DFT results

- W2C (P-31m), Nb diffusion by exchange with a vacancy, on the W sublattice, in a pair with one W vacancy: PBEsol on r²SCAN geometries (remark: not checked against measurements) E_b(solute–vacancy), with E_b > 0 for attraction 0.03 eV
- 180° domain wall on (11-20) in R3c LiTaO3, 180° Y wall under +3% basal-plane biaxial strain: HSE06 on r²SCAN+rVV10 geometries (remark: not checked against measurements) domain-wall energy 66.3 mJ/m², Peierls barrier of the domain wall per unit area 16.6 mJ/m²
- bare (1-102) surface of α-Al2O3, S atom (bonded to H and C, and to Al of the surface; donating an H bond to O) of intact adsorbed EtSH, at a coverage of 0.82/nm²: r²SCAN ΔSCF on r²SCAN+rVV10 geometries (remark: its lab check passed, but had no case like this; at best metastable, as a reacted form is lower) S 2p3/2 core-level binding energy (CLBE, from the surface's pre-adsorption vacuum level, aligned to one measured peak) 168.81 eV
- single Cl atom on free-standing monolayer 1H-WS2 with two S vacancies, one per face, as close together as possible, at the TS for diffusion through the layer: HSE06-D3(BJ) on r²SCAN+rVV10 geometries (remark: bonds of the sheet break open) net magnetic moment 1 μ_B, magnitude of the largest atomic moment opposing the main one, in its PAW sphere 0.67 μ_B, largest site-projected magnetic moment, absolute value within its PAW sphere 0.72 μ_B, calculated band gap at Γ for a periodic sheet of 79 atoms 1.30 eV
- outward hopping of atomic H at the Mo(111) facet, H coverage 9.7 nm⁻² (5 atoms/cell), the most weakly held atom returning from its lowest-energy site at depth ≤2.15 Å to its lowest-energy surface site, the rest remaining adsorbed, no tunneling: rev-vdW-DF2 + harmonic transition-state theory (remark: not checked against measurements) log₁₀ k (T = 200 °C, k in s⁻¹) 10.7, log₁₀ k (T = 300 °C, k in s⁻¹) 11.2, log₁₀ k (T = 400 °C, k in s⁻¹) 11.5
- adsorbate-free rutile-type SnO2(110), ordered monolayer of the carboxylic acid C12H25NO2 (R-COOH → RCOO* + H*, R = 11-aminoundecyl, H* on a surface anion): rev-vdW-DF2 (remark: not checked against measurements; sensitive to the slab's thickness; a small difference, which magnifies errors) energy change per molecule added on taking the packing density from 2.33 to 3.11 per nm² (negative if energy is released) -2.7 eV
- bare θ-TaN(0001), ending in Ta, ordered monolayer of the phosphonic acid C6H7O3P (R-PO(OH)2 → RPO3H* + ½ H2, R = phenyl), 4.48 molecules per nm², 2 per cell: BEEF-vdW on rev-vdW-DF2 geometries (remark: not checked against measurements; the uncoated surface has a lower, rebuilt form; a packing with broken molecules is lower, so the layer may not last) reaction energy per molecule relative to the uncoated surface and gas-phase molecules (negative = favorable) -2.96 eV
- Al3Sc (Pm-3m), L1₂ structure, superimposed hydrostatic tension of 2 GPa, [100] tension, other stresses relaxed, stress and strain relative to the dilated cell: DFT (PBEsol) (remark: past the first instability in r2SCAN) true tensile stress σ at ε = 12.5% 12.8 GPa, true tensile stress σ at ε = 15% 13.5 GPa, true tensile stress σ at ε = 17.5% 14.3 GPa, true tensile stress σ at ε = 20% 15.1 GPa, true tensile stress σ at ε = 22.5% 15.8 GPa, true tensile stress σ at ε = 25% 16.2 GPa